DFT results

Al(CH$_{3}$)* + H* → Al* + CH$_{4}$* on the Mo(111) surface by optB88-vdW//rev-vdW-DF2 (remark: the same calculation in rev-vdW-DF2 missed its lab check) -> activation energy E$_{a}$ (reference: reactants adsorbed separately) 0.82 eV
surface reaction NH* + O* → OH* + N* on the Ir(111) surface by r2SCAN+rVV10//rev-vdW-DF2 (remark: the same calculation in rev-vdW-DF2 missed its lab check) -> activation energy E$_{a}$ (reference: reactants adsorbed separately) 1.64 eV
reaction H$_{2}$* + O* → OH* + H* on Ru(10$\bar{1}$5) precovered with 8.9 O per nm², 1.35 nm² cell by optB88-vdW//rev-vdW-DF2 (remark: the same calculation in rev-vdW-DF2 missed its lab check on clean surfaces' barriers; the layer rearranges into a higher form than its reference, and a lower one may exist; the search may have missed a lower arrangement of the layer) -> activation energy E$_{a}$ (reference: reactants adsorbed separately) 0.44 eV, reverse barrier referenced to the products adsorbed separately 1.25 eV, change in transition-state energy from the clean surface, with both energies relative to the gas 1.23 eV
surface reaction RhCl(CO)$_{2}$(ads) + Si(ads) → Rh(CO)$_{2}$(ads) + SiCl(ads) on Rh(111) by r2SCAN+rVV10//rev-vdW-DF2 (remark: the same calculation in rev-vdW-DF2 missed its lab check; the slab's lower magnetic state isn't used) -> activation energy E$_{a}$ (reference: reactants adsorbed separately) 0.57 eV
reaction Cu(acac)* + H* → Cu* + Hacac* on Cu(111), Hacac: acetylacetone (enol), acac: acetylacetonate by RPBE//rev-vdW-DF2 (remark: the saddle is only one stage's, and another may be higher; DFT didn't follow the whole path) -> activation energy E$_{a}$ (reference: reactants adsorbed separately) 1.08 eV
H* + TaHCl$_{4}$* → H$_{2}$* + TaCl$_{4}$* on Al-terminated Al$_{3}$Ta(110) by RPBE//rev-vdW-DF2 (remark: a lower minimum lies just before the saddle) -> activation energy E$_{a}$ (reference: reactants adsorbed separately) 0.97 eV
the reaction H2* + O* → OH* + H* on Si-terminated tetragonal MoSi2(112) by rev-vdW-DF2 (remark: this method missed its lab check; the surface itself rearranges) -> activation energy E$_{a}$ (reference: reactants adsorbed separately) 0.76 eV